Calculations on Al2PdLa (space group Cmcm, orthorhombic) with DFT (r2SCAN) yield an average QTAIM atomic volume of La of 24.2 Å³, an average QTAIM atomic volume of Pd of 31.7 Å³ and an average QTAIM atomic volume of Al of 15.1 Å³.
With DFT (r2SCAN), we obtain for BiZr3 (space group P4/mmm, tetragonal) an average QTAIM atomic volume of Zr of 20.2 Å³ and an average QTAIM atomic volume of Bi of 31.6 Å³.
With DFT (r2SCAN), we obtain for AgLiRb2F6 (space group Fm-3m, cubic) an average QTAIM atomic volume of Rb of 22.4 Å³, an average QTAIM atomic volume of Li of 3.2 Å³, an average QTAIM atomic volume of Ag of 12.1 Å³ and an average QTAIM atomic volume of F of 14.1 Å³.
With DFT (r2SCAN), we obtain for Ca2Zn4InGe3 (space group P-4m2) an average QTAIM atomic volume of Ca of 14.8 Å³, an average QTAIM atomic volume of Zn of 17.4 Å³, an average QTAIM atomic volume of In of 23.8 Å³ and an average QTAIM atomic volume of Ge of 25.2 Å³.
Calculations on ZnCuF6 (space group P-31c, trigonal) with DFT (r2SCAN) yield an average QTAIM atomic volume of Cu of 6.5 Å³, an average QTAIM atomic volume of Zn of 7.8 Å³ and an average QTAIM atomic volume of F of 12.5 Å³.
Calculations on Cu3Pt2Pd4 (space group C2/m, monoclinic) with DFT (r2SCAN) yield an average QTAIM atomic volume of Pd of 15.1 Å³, an average QTAIM atomic volume of Pt of 16.7 Å³ and an average QTAIM atomic volume of Cu of 10.6 Å³.
With r2SCAN+U, we obtain for VZn2O4 (space group P4_122, tetragonal) an average QTAIM atomic volume of Zn of 9.6 Å³, an average QTAIM atomic volume of V of 6.7 Å³ and an average QTAIM atomic volume of O of 12.0 Å³.
Calculations on MoBi2O6 (space group Pbca, orthorhombic) with DFT (r2SCAN) yield an average QTAIM atomic volume of Bi of 17.9 Å³, an average QTAIM atomic volume of Mo of 8.5 Å³ and an average QTAIM atomic volume of O of 12.6 Å³.
With DFT (r2SCAN), we obtain for ZnGdAsO (space group P4/nmm, tetragonal) an average QTAIM atomic volume of Gd of 15.9 Å³, an average QTAIM atomic volume of Zn of 13.8 Å³, an average QTAIM atomic volume of As of 27.8 Å³ and an average QTAIM atomic volume of O of 12.7 Å³.
Calculations on PtLa3 (space group Pnma, orthorhombic) with DFT (r2SCAN) yield an average QTAIM atomic volume of La of 31.6 Å³ and an average QTAIM atomic volume of Pt of 34.1 Å³.
Calculations on Sr3Ca2P3O12F (space group P1, triclinic) with DFT (r2SCAN) yield an average QTAIM atomic volume of Sr of 16.3 Å³, an average QTAIM atomic volume of Ca of 12.2 Å³, an average QTAIM atomic volume of P of 2.8 Å³, an average QTAIM atomic volume of O of 15.3 Å³ and an average QTAIM atomic volume of F of 17.5 Å³.
With DFT (r2SCAN), we obtain for NiMgLa (space group P-62m, hexagonal) an average QTAIM atomic volume of La of 25.2 Å³, an average QTAIM atomic volume of Mg of 9.4 Å³ and an average QTAIM atomic volume of Ni of 32.1 Å³.
Calculations on VFr2Se2S (space group C2/m, monoclinic) with r2SCAN+rVV10 yield an average QTAIM atomic volume of Fr of 44.2 Å³, an average QTAIM atomic volume of V of 10.9 Å³, an average QTAIM atomic volume of Se of 44.1 Å³ and an average QTAIM atomic volume of S of 32.9 Å³.
With DFT (r2SCAN), we obtain for GdS2H (space group P2_1/m, monoclinic) an average QTAIM atomic volume of Gd of 16.9 Å³, an average QTAIM atomic volume of H of 6.0 Å³ and an average QTAIM atomic volume of S of 28.0 Å³.
With DFT (r2SCAN), we obtain for Ga2Th (space group I4_1/amd, tetragonal) an average QTAIM atomic volume of Th of 24.9 Å³ and an average QTAIM atomic volume of Ga of 20.8 Å³.
With r2SCAN+rVV10, we obtain for C6O10N10F2 (space group P2_1/c, monoclinic) an average QTAIM atomic volume of C of 6.1 Å³, an average QTAIM atomic volume of O of 15.5 Å³, an average QTAIM atomic volume of N of 11.0 Å³ and an average QTAIM atomic volume of F of 13.6 Å³.